According to ωB97M-V/SMD//B3LYP-D4, the aqueous cleavage of the Si-O bond of Si(OH)2F-OSi(OH)3 (a cluster model of SiO2) by water (helped by NH4⁺) (3 further explicit waters, etchant at 1 mol/L, associative path) (remark: this method missed its lab check; in ωB97M-V/SMD it lies below a neighboring minimum, so is no barrier from that side) has a G(TS4) − G(separated reactants) for Si-O cleavage at 25 °C of 50.1 kJ/mol.
According to PBE0-D3(BJ)/SMD//B3LYP-D4, the water-induced splitting of the Si–N linkage of Si(NHSiH3)(NH2)2-NH2 (a molecular model of silicon nitride) in aqueous media (3 further explicit waters, in pure water, associative path) (remark: this method missed its lab check) has a G(TS4) − G(separated reactants) for Si-N cleavage at 25 °C of -7.2 kJ/mol and a Gibbs energy ΔG of the post-reactive complex relative to the reactants at infinite separation (25 °C) of -53.0 kJ/mol.
At the ωB97M-V/SMD//B3LYP-D4 level, aqueous-phase Si–N bond breaking by HF in silicon nitride modeled by the Si(NH2)3-NHSiF3 cluster (3 further explicit waters, etchant at 1 mol/L, associative path) (remark: this method missed its lab check) shows a G(TS4) − G(separated reactants) for Si-N cleavage at 25 °C of 13.5 kJ/mol and a Gibbs energy ΔG of the post-reactive complex relative to the reactants at infinite separation (25 °C) of -70.4 kJ/mol.
According to DLPNO-CCSD(T)/CBS//B3LYP-D4 plus ωB97M-V/SMD solvation, the aqueous cleavage of the Si-N bond of SiH2(NH2)-NHSiH3 (a cluster model of hydrogen-rich nitride or polysilazane) by water (3 further explicit waters, in pure water, associative path) (remark: this method missed its lab check; no saddle was found, so a constrained structure stands in for it) has a G(TS4) − G(separated reactants) for Si-N cleavage at 25 °C of 13.0 kJ/mol.
At the r²SCAN-D4/SMD//B3LYP-D4 level, H3O⁺-mediated Ge–O bond hydrolysis in Ge(OH)F2–OGe(OH)3 (GeO2 cluster model) in aqueous solution (3 further explicit waters, etchant at 1 mol/L, associative path) (remark: this method missed its lab check; probably too high, as the hydronium must stay beside the bond) shows a ΔG(TS4) vs. separated reactants (Ge-O breaks, H transfer, 25 °C) of 37.3 kJ/mol and a Gibbs energy ΔG of the post-reactive complex relative to the reactants at infinite separation (25 °C) of 20.5 kJ/mol.
According to ωB97M-V/C-PCM//B3LYP-D4, the aqueous cleavage of the Hf-N bond of Hf(NH2)3-NHHf(NH2)3 (a cluster model of a nitrogen-rich nitride of Hf) by HF2⁻ (3 further explicit waters, etchant at 1 mol/L, a path on which the metal first binds the new group) (remark: this method missed its lab check; includes the metal's uptake of water; the metal may hold too few waters; forms with a further bridge, which can be much lower, were left out) has a G(TS4) − G(separated reactants) for Hf-N cleavage at 25 °C of -335.0 kJ/mol and a Gibbs energy ΔG of the post-reactive complex relative to the reactants at infinite separation (25 °C) of -413.5 kJ/mol.
At the ωB97M-V/C-PCM//B3LYP-D4 level, the rupture of the Si–N linkage upon OH⁻ attack on Si(OH)2F–NHSiH3 (a molecular model of silicon nitride) in aqueous media (3 further explicit waters, etchant at 1 mol/L, associative path) (remark: this method missed its lab check) shows a G(TS4) − G(separated reactants) for Si-N cleavage at 25 °C of -0.5 kJ/mol and a Gibbs energy ΔG of the post-reactive complex relative to the reactants at infinite separation (25 °C) of -51.8 kJ/mol.
According to ωB97M-V/SMD//B3LYP-D4, the aqueous cleavage of the Si-N bond of SiF3-N(SiH3)2 (a cluster model of silicon nitride) by HO2⁻ (keeping its O-O bond) (3 further explicit waters, etchant at 1 mol/L, associative path) (remark: this method missed its lab check) has a G(TS4) − G(separated reactants) for Si-N cleavage at 25 °C of -50.3 kJ/mol and a Gibbs energy ΔG of the post-reactive complex relative to the reactants at infinite separation (25 °C) of -82.4 kJ/mol.
According to ωB97M-V/SMD//B3LYP-D4, Si–O bond hydrolysis of SiF3-OH in water (3 further explicit waters, in pure water, associative path) (remark: this method missed its lab check) has a G(TS4) − G(separated reactants) for Si-O cleavage at 25 °C of 20.4 kJ/mol and a Gibbs energy ΔG of the post-reactive complex relative to the reactants at infinite separation (25 °C) of 7.7 kJ/mol.
According to PBE0-D3(BJ)/SMD//B3LYP-D4, NH3-mediated Si–O bond scission in the SiO2 model cluster Si(OSiH3)2F-OSiH3 in water (3 further explicit waters, etchant at 1 mol/L, associative path) (remark: this method missed its lab check; the vibrations don't confirm a saddle) has a G(TS4) − G(separated reactants) for Si-O cleavage at 25 °C of 74.8 kJ/mol.
According to LC-ωPBE-D3(BJ)/SMD//B3LYP-D4, the aqueous cleavage of the In-O bond of In(OH)2(H2O)-OIn(OH)2(H2O) (a cluster model of In2O3) by H3PO4 (3 further explicit waters, etchant at 1 mol/L, a path on which the metal first binds the new group) (remark: this method missed its lab check; includes the metal's uptake of water; the metal may hold too few waters; forms with a further bridge, which can be much lower, were left out) has a G(TS4) − G(separated reactants) for In-O cleavage at 25 °C of -68.5 kJ/mol and a Gibbs energy ΔG of the post-reactive complex relative to the reactants at infinite separation (25 °C) of -72.4 kJ/mol.
According to LC-ωPBE-D3(BJ)/SMD//B3LYP-D4, the aqueous cleavage of the Si-N bond of SiH2(NH2)-NHSiH3 (a cluster model of hydrogen-rich nitride or polysilazane) by HF2⁻ (3 further explicit waters, etchant at 1 mol/L, associative path) (remark: this method missed its lab check; no saddle was found, so a constrained structure stands in for it) has a G(TS4) − G(separated reactants) for Si-N cleavage at 25 °C of 3.9 kJ/mol.
At the ωB97M-V/C-PCM//B3LYP-D4 level, the aqueous cleavage of the Si-N bond of SiF3-NHSiH3 (a cluster model of silicon nitride) by NH2OH (by its O) (3 further explicit waters, etchant at 1 mol/L, associative path) (remark: this method missed its lab check) shows a free energy of the H-transfer transition state TS4 relative to the isolated reactants at 25 °C of 21.9 kJ/mol, a relative Gibbs energy of intermediate 4 (adduct, 25 °C, separated reactants taken as zero) of -10.0 kJ/mol, a free energy of intermediate 5 (adduct) at 25 °C with respect to the separated reactants of -36.1 kJ/mol, a free energy of the sixth transition state (Si-N bond breaking) relative to the isolated reactants at 25 °C of -12.3 kJ/mol and a Gibbs energy ΔG of the post-reactive complex relative to the reactants at infinite separation (25 °C) of -31.2 kJ/mol.
At the ωB97M-V/C-PCM//B3LYP-D4 level, the oxidation of the Si–H bond in Si(OH)F2-H by peracetic acid in aqueous solution (3 further explicit waters, etchant at 1 mol/L, multistep oxidation) (remark: this method missed its lab check; probably too high, as this functional overestimates saddles with a long O-O bond) shows a Gibbs energy of the fourth transition state relative to the separated reactants (H-O forms, Si-H breaks and O-O breaks, 25 °C) of 88.9 kJ/mol.
At the ωB97M-V/C-PCM//B3LYP-D4 level, the attack of HF on Si(OH)3-OAl(OH)2(H2O) (a cluster representing aluminum silicate) that breaks the Si–O bond in water (3 further explicit waters, etchant at 1 mol/L, associative path) (remark: this method missed its lab check; includes the metal's uptake of water; the metal may hold too few waters; forms with a further bridge, which can be much lower, were left out) shows a G_rel of the 4th TS (2 hydrogen transfers, 25 °C, zero at separated reactants) of 19.2 kJ/mol, a relative Gibbs energy of intermediate 4 (adduct, 25 °C, separated reactants taken as zero) of 1.8 kJ/mol, a G(TS5, Si–O cleavage) − G(separated reactants) at 25 °C of 4.7 kJ/mol and a Gibbs energy ΔG of the post-reactive complex relative to the reactants at infinite separation (25 °C) of -8.1 kJ/mol.
According to r²SCAN-D4/SMD//B3LYP-D4, the rupture of the Si–N linkage upon HF2⁻ attack on SiF3–N(SiH3)2 (a molecular model of silicon nitride) in aqueous media (3 further explicit waters, etchant at 1 mol/L, associative path) (remark: this method missed its lab check) has a G(TS4) − G(separated reactants) for Si-N cleavage at 25 °C of -53.3 kJ/mol and a Gibbs energy ΔG of the post-reactive complex relative to the reactants at infinite separation (25 °C) of -80.8 kJ/mol.
According to r²SCAN-D4/SMD//B3LYP-D4, the rupture of the Si–N linkage upon HF2⁻ attack on Si(NH2)3–NHSi(NH2)3 (a molecular model of silicon nitride) in aqueous media (3 further explicit waters, etchant at 1 mol/L, associative path) (remark: this method missed its lab check) has a G(TS4) − G(separated reactants) for Si-N cleavage at 25 °C of 3.3 kJ/mol and a Gibbs energy ΔG of the post-reactive complex relative to the reactants at infinite separation (25 °C) of -60.2 kJ/mol.
At the PBE0-D3(BJ)/SMD//B3LYP-D4 level, Si-N bond breaking by H2O (H3PO4-assisted, aqueous, Si3N4 cluster model Si(NH2)3-NH2) (3 further explicit waters, etchant at 1 mol/L, associative path) (remark: this method missed its lab check) shows a G(TS4) − G(separated reactants) for Si-N cleavage at 25 °C of -44.6 kJ/mol and a Gibbs energy ΔG of the post-reactive complex relative to the reactants at infinite separation (25 °C) of -135.4 kJ/mol.
At the ωB97M-V/C-PCM//B3LYP-D4 level, aqueous Si-O scission with F⁻ as the etching species (Si(OH)F2-OSiH3 cluster for SiO2) (3 further explicit waters, etchant at 1 mol/L, associative path) (remark: this method missed its lab check) shows a G(TS4) − G(separated reactants) for Si-O cleavage at 25 °C of 26.9 kJ/mol and a Gibbs energy ΔG of the post-reactive complex relative to the reactants at infinite separation (25 °C) of -12.8 kJ/mol.
According to r²SCAN-D4/SMD//B3LYP-D4, the aqueous oxidation of the Si-H bond of Si(NH2)3-H (a cluster model of hydrogen-rich nitride or polysilazane) by H2O2 (3 further explicit waters, etchant at 1 mol/L, multistep oxidation) (remark: this method missed its lab check; in ωB97M-V/SMD it lies below a neighboring minimum, so is no barrier from that side) has a G_rel of the 4th TS (2 hydrogen transfers, 25 °C, zero at separated reactants) of 17.1 kJ/mol.
At the ωB97M-V/C-PCM//B3LYP-D4 level, the rupture of the Si–N linkage upon HF2⁻ attack on Si(NH2)2F–NHSiH3 (a molecular model of silicon nitride) in aqueous media (2 further explicit waters, etchant at 1 mol/L, associative path) (remark: this method missed its lab check; in ωB97M-V/SMD it lies below a neighboring minimum, so is no barrier from that side) shows a free energy of the H-transfer transition state TS4 relative to the isolated reactants at 25 °C of 17.6 kJ/mol.
According to ωB97M-V/C-PCM//B3LYP-D4, aqueous Si-O scission with F⁻ as the etching species (SiF3-OSi(OH)3 cluster for SiO2) (3 further explicit waters, etchant at 1 mol/L, associative path) (remark: this method missed its lab check) has a G(TS4) − G(separated reactants) for Si-O cleavage at 25 °C of -16.0 kJ/mol and a Gibbs energy ΔG of the post-reactive complex relative to the reactants at infinite separation (25 °C) of -32.7 kJ/mol.
According to r²SCAN-D4/SMD//B3LYP-D4, the wet-etch step in which aqueous H3PO4 breaks the Si-O bond of the arsenic-doped oxide model SiF3-OAs(OH)2 (3 further explicit waters, etchant at 1 mol/L, associative path) (remark: this method missed its lab check) has a G(TS4) − G(separated reactants) for Si-O cleavage at 25 °C of 37.7 kJ/mol and a Gibbs energy ΔG of the post-reactive complex relative to the reactants at infinite separation (25 °C) of 17.2 kJ/mol.
According to ωB97M-V/C-PCM//B3LYP-D4, Si-N bond breaking by H2O (H3PO4-assisted, aqueous, Si3N4 cluster model Si(NH2)2(OH)-NHSiH3) (3 further explicit waters, etchant at 1 mol/L, associative path) (remark: this method missed its lab check) has a free energy of the H-transfer transition state TS4 relative to the isolated reactants at 25 °C of -25.5 kJ/mol, a relative Gibbs energy of intermediate 4 (adduct, 25 °C, separated reactants taken as zero) of -42.2 kJ/mol, a G(TS5, Si–O cleavage) − G(separated reactants) at 25 °C of -13.8 kJ/mol, a free energy of intermediate 5 (adduct) at 25 °C with respect to the separated reactants of -42.3 kJ/mol, a Gibbs energy at 25 °C of the sixth reaction intermediate (adduct) minus that of the separated reactants of 12.6 kJ/mol and a Gibbs free energy change ΔG from the free reactants to the 7th intermediate (adduct) at 25 °C of -19.3 kJ/mol.
According to r²SCAN-D4/SMD//B3LYP-D4, Si-N bond breaking by H2O (NH3-assisted, aqueous, Si3N4 cluster model Si(NH2)3-N(SiH3)2) (3 further explicit waters, etchant at 1 mol/L, associative path) (remark: this method missed its lab check) has a free energy of the H-transfer transition state TS4 relative to the isolated reactants at 25 °C of 38.9 kJ/mol, a relative Gibbs energy of intermediate 4 (adduct, 25 °C, separated reactants taken as zero) of 36.7 kJ/mol, a G(TS5, Si–N cleavage) − G(separated reactants) at 25 °C of 38.3 kJ/mol and a Gibbs energy ΔG of the post-reactive complex relative to the reactants at infinite separation (25 °C) of -44.1 kJ/mol.
At the ωB97M-V/SMD//B3LYP-D4 level, the aqueous cleavage of the Si-O bond of SiF-O at a corner of the cage Si4O6, whose other corners bear H (a cluster model of SiO2) by H3PO4 (3 further explicit waters, etchant at 1 mol/L, associative path) (remark: this method missed its lab check) shows a G(TS4) − G(separated reactants) for Si-O cleavage at 25 °C of 23.4 kJ/mol and a Gibbs energy ΔG of the post-reactive complex relative to the reactants at infinite separation (25 °C) of -57.3 kJ/mol.
At the PBE0-D3(BJ)/SMD//B3LYP-D4 level, the Si-N hydrolysis reaction, assisted by H2PO4⁻, in aqueous etching of silicon nitride (modeled as a Si(NHSiH3)2(NH2)-NH2 cluster) (3 further explicit waters, etchant at 1 mol/L, associative path) (remark: this method missed its lab check; in ωB97M-V/SMD it lies below a neighboring minimum, so is no barrier from that side) shows a free energy of the H-transfer transition state TS4 relative to the isolated reactants at 25 °C of -9.7 kJ/mol.
According to PBE0-D3(BJ)/SMD//B3LYP-D4, H3O⁺-mediated Ge–O bond hydrolysis in Ge(OH)2F–OGe(OH)3 (GeO2 cluster model) in aqueous solution (3 further explicit waters, etchant at 1 mol/L, associative path) (remark: this method missed its lab check; probably too high, as the hydronium must stay beside the bond) has a G(TS4) − G(separated reactants) for Ge-O cleavage at 25 °C of 45.9 kJ/mol and a Gibbs energy ΔG of the post-reactive complex relative to the reactants at infinite separation (25 °C) of 27.6 kJ/mol.
According to r²SCAN-D4/SMD//B3LYP-D4, the ethylenediamine-mediated aqueous-phase reaction of H2O with the silicon cluster model Si(OH)3-SiH3 that breaks the Si–Si bond (3 further explicit waters, etchant at 1 mol/L, associative path) (remark: this method missed its lab check) has a free energy of the H-transfer transition state TS4 relative to the isolated reactants at 25 °C of -7.5 kJ/mol and a Gibbs energy ΔG of the post-reactive complex relative to the reactants at infinite separation (25 °C) of -112.7 kJ/mol.
According to PBE0-D3(BJ)/SMD//B3LYP-D4, the aqueous cleavage of the Si-N bond of Si(SiH3)(NH2)2-NHSiH3 (a cluster model of silicon-rich nitride) by water (helped by H3PO4) (3 further explicit waters, etchant at 1 mol/L, associative path) (remark: this method missed its lab check; in ωB97M-V/SMD it lies below a neighboring minimum, so is no barrier from that side) has a free energy of the H-transfer transition state TS4 relative to the isolated reactants at 25 °C of -31.9 kJ/mol.
At the ωB97M-V/SMD//B3LYP-D4 level, Si-N bond breaking by H2O (H3PO4-assisted, aqueous, Si3N4 cluster model Si(NHSiH3)(OH)2-NHSiH3) (3 further explicit waters, etchant at 1 mol/L, associative path) (remark: this method missed its lab check) shows a G(TS4) − G(separated reactants) for Si-N cleavage at 25 °C of 20.4 kJ/mol and a Gibbs energy ΔG of the post-reactive complex relative to the reactants at infinite separation (25 °C) of -28.2 kJ/mol.
According to LC-ωPBE-D3(BJ)/SMD//B3LYP-D4, acid hydrolysis of the Si–N bond of Si(NH2)2-NH in the Si(NH2)2NH(SiH2NH)2 ring (silicon nitride cluster model) with H3O⁺ in aqueous solution (3 further explicit waters, etchant at 1 mol/L, associative path) (remark: this method missed its lab check; in ωB97M-V/SMD it lies below a neighboring minimum, so is no barrier from that side) has a free energy of the H-transfer transition state TS4 relative to the isolated reactants at 25 °C of -1.4 kJ/mol and a Gibbs energy of the hydrogen-transfer transition state TS5 referenced to infinitely separated reactants at 25 °C of -3.3 kJ/mol.